Computed values

Compound	Space group	Case	Method	Remark	Result	experimental value
CrNi4	I4/m	-	BEEF-vdW	-	formation energy from the elements 0.01 eV atom⁻¹	-
In3AlP2Sb2	Cm	-	PBEsol	-	V/N 28.2 A^3/atom	-
LaPdMnGe2	I-4m2	+2% biaxial strain in the (110) plane	AM05+SOC	-	density of states within about 0.2 eV of the Fermi energy 0.487 states/eV per atom; maximum site-projected spin moment 3.532 μ_B; maximum absolute site-resolved orbital moment m_orb 0.014 μ_B	-
RbIn2	Imma	-	HSE06	without LO-TO splitting	ω_max(Γ) 114 cm⁻¹	-
SrMg2Ti2O7	Imm2	at 4 GPa	PBEsol	-	V/N 10.7 A^3/atom	-
ordered InAs0.6Sb0.4	Imm2	-	WC	-	formation energy from the elements -0.14 eV atom⁻¹	-
AgTaWMo	Pmmm	-	PET-MAD-S 1.6 (machine-learned potential)	-	formation energy from the elements 0.39 eV atom⁻¹	-
Ag3CuIn2	Pm	-	HSE06	doubtful	density of states within about 0.4 eV of the Fermi energy 0.219 states/eV per atom	-
CuGeP2	I-42d	+2% biaxial strain in the (001) plane	r2SCAN	-	(001) out-of-plane strain -2.366 %	-
ZnO	R3m	-	PBEsol	doubtful	static dielectric constant κ 10.5	ZnO (P63mc): static permittivity = 8.5 (300 K)
NbTiS4	P-1	-	vdW-DF2	-	V/N 21.4 A^3/atom	-
Na2BiInTe4	P2/m	-	SevenNet-0 (machine-learned potential)	-	softest optical mode frequency at q = 0 (negative if unstable) 30.84 cm⁻¹	-
InAl5Sb6	P3m1	-	r2SCAN	-	softest optical mode frequency at q = 0 (negative if unstable) 29.18 cm⁻¹; average lattice thermal conductivity at 300 K 21.56 W m-1 K-1; lattice thermal conductivity perpendicular to the c axis at 300 K 26.41 W m-1 K-1; average lattice thermal conductivity of the isotopically pure crystal at 300 K 22.10 W m-1 K-1	-
KAlSeTe	I212121	-	PBEsol	-	bulk elastic modulus 23 GPa	-
InPdCu2Sn8	I4/mmm	-	PBEsol	without LO-TO splitting	ω_max(Γ) 156 cm⁻¹	-
B5N4P	I-4	-	PET-OMat-S (machine-learned potential)	without LO-TO splitting	ω_max(Γ) 1065 cm⁻¹	-
ordered Mg0.5Zn0.5Zr	P4/mmm	-	r2SCAN	-	phonon resistivity ρ_ph perpendicular to c at T = 300 K 28.97 uOhm cm; phonon-limited resistivity along the c axis at 300 K 47.83 uOhm cm; λ_ep 0.572; electron mean free path at 300 K 4.019 nm	-
MgInF6	Fm-3m	-	HSE06	without LO-TO splitting	ω_max(Γ) 570 cm⁻¹	-
La2Co4Sb3As	Amm2	-	SevenNet-0 (machine-learned potential)	-	bulk elastic modulus 76 GPa	-
Cd3Zn2Se2Te3	Imm2	-	PBEsol	-	shear sound speed (polycrystalline) 1.739 km s⁻¹; Debye temperature derived from elastic moduli 189.1 K	-
RbNaGa2Si2	P4mm	on the lattice of RbNaAl2Si2	BEEF-vdW	doubtful	density of states within about 0.2 eV of the Fermi energy 0.144 states/eV per atom	-
ScZrW4	F-43m	-2.25% biaxial strain in the (111) plane	LDA	-	density of states within about 0.2 eV of the Fermi energy 0.673 states/eV per atom	-
Y2Zr4Pt5Rh	I4/mmm	-	r2SCAN	-	bulk elastic modulus 139 GPa	-
PbGe5	P-4m2	-	SOGGA	-	density of states within about 0.4 eV of the Fermi energy 0.144 states/eV per atom	-